| crystal | case | theory | remark | result |
|---|---|---|---|---|
| Mo(110), with half a layer of O in threefold hollows (2×1) | C atom (bonded to 3 H and C) of intact adsorbed EtCOOH, coverage 0.89 per nm² | RPBE ΔSCF on r2SCAN+rVV10 geometries | not checked against measurements | C 1s CLS (reference: C bonded to 3 H and C in gas-phase C2H5CO2H, work function φ of the adsorbate-free surface added) -0.67 eV |
| wz-AlN:Zn,Si with 8.33% Zn and 8.33% Si as percentages of all cation sites | (0001) film, -2% biaxial strain, one Al40Zn4Si4N48 SQS | r2SCAN+rVV10 | - | ECN(N) 3.9; average length of bonds to N 1.860 Å |
| an isolated pair of neutral Si and Ga atoms | lowest electronic state found, classical scattering by the repulsive part of the potential, Si striking Ga at rest, by laboratory energy | scalar-relativistic r2SCAN | not checked against measurements | −(1/N)(dE/dx)_n at E = 140 eV 176 eV Å²; −(1/N)(dE/dx)_n at E = 421 eV 310 eV Å²; −(1/N)(dE/dx)_n at E = 1403 eV 528 eV Å²; −(1/N)(dE/dx)_n at E = 4208 eV 734 eV Å² |
| HCl/hydroxylated wz-ZnO(0001) with a bridging OH coverage of 5.6 nm⁻² | coverage 0.92 per nm², reacted: split into Cl (on Zn) and H (on O), 1 Cl-H bond opened | RPBE-D3//r2SCAN+rVV10 | not checked against measurements; the slab has an unscreened polarization field | ΔE_ads, reactive, from the gas phase (exothermic < 0) -2.23 eV |
| stack of SiO2 on GaN(1-100) | at interface 2 | HISS | one small model of the interface; the same calculation in HSE06 missed its lab check | energy by which the VBM of amorphous SiO2 lies below the VBM of GaN 1.50 eV; ΔE_C = E_C(a-SiO2) − E_C(GaN) 2.99 eV |
| dimer-reconstructed Si(100)-(2×1) surface with each dimer atom capped by one H | etch step (*Ge)2(*SiH)SiH + H2O2(g) → (*Ge)(*SiH)SiH(OH) + *Ge(OH) (H2O2 breaking the Si-Ge back bond; Ge in place of two of the site's Si neighbours), surface unit cell of 1.18 nm² | rev-vdW-DF2//r2SCAN+rVV10 | not checked against measurements | adsorption energy of the unreacted molecule (negative = exothermic) -0.27 eV; reaction energy ΔE_r from the isolated reactants to the product -3.26 eV; ΔE_rxn (separated reactants → product, most favourable site found) -3.46 eV |
| gas-phase reaction SiFCl3 → SiFCl2 + Cl | - | r2SCAN-D4//PBE0-D3(BJ) | - | bond dissociation energy at 298 K (as an enthalpy) 455.9 kJ/mol |
| SiH2(NMe2)2 adsorbed on hydroxylated monoclinic ZrO2(-111), with 4.5 bridging OH per nm² | molecular adsorbate, areal density 0.75 nm⁻² | r2SCAN+rVV10 | a bond of the surface opens | net Bader charge of the adsorbate 0.29 e; adsorption-induced vacuum level shift -0.14 eV |